{"formula": "MgNbFeNi", "sg": "F-43m, #216", "xc": "GGA-PBEsol", "calculated band gap [eV]": 0.0}
{"formula": "LiBaBiI3Cl3", "sg": "P1, #1", "xc": "HSE06", "calculated band gap [eV]": 3.4}
{"formula": "ZrSnS4", "sg": "Pmc2_1, #26", "case": "two-dimensional (2D) nanosheet, 2-layer-thick film", "xc": "r²SCAN+D3(BJ)", "calculated band gap [eV]": 0.7}
{"formula": "TiPtAu", "case": "(001) film, about 8 Å thick (on the ordered crystal's own axes)", "xc": "GGA-PBEsol", "calculated band gap [eV]": 0.0}
{"formula": "MgSc2Ir", "sg": "Fm-3m, #225", "case": "(110)-oriented surface, d_slab = 9.4 Å", "xc": "GGA-PBEsol", "calculated band gap [eV]": 0.0}
{"formula": "BaO2", "sg": "Pnma, #62", "xc": "vdW-DF-cx", "calculated band gap [eV]": 2.6}
{"formula": "BaAg2SiSe2Te2", "sg": "C2, #5", "xc": "HSE06", "calculated band gap [eV]": 1.2}
{"formula": "SrCuO6I", "sg": "P312", "xc": "HSE06", "calculated band gap [eV]": 2.6}
{"formula": "Li2TlCl3", "case": "thin (010)-oriented layer, thickness ≈ 8 Å, indices referred to the ordered cell", "xc": "GW (G0W0 from r²SCAN)", "calculated band gap [eV]": 6.2}
{"formula": "Rh2CuNiAl2", "sg": "Fmm2, #42", "xc": "GGA-PBEsol", "calculated band gap [eV]": 0.0}
{"formula": "TaAlSi", "sg": "P3_212, #153", "xc": "HSEsol", "calculated band gap [eV]": 0.0}
{"formula": "Cu2GeSeTe2", "sg": "Imm2, #44", "case": "(010)-oriented surface, d_slab = 12.3 Å", "xc": "HSE06", "calculated band gap [eV]": 0.0}